First-principles data

## gaseous tetrakis(ethylmethylamido)tin (Sn(NEtMe)4), Sn atom (bonded to 4 N), isolated molecule
r2SCAN+rVV10 results
shortest Sn–N bond: 2.02 angstrom
max. Sn-N bond distance: 2.06 angstrom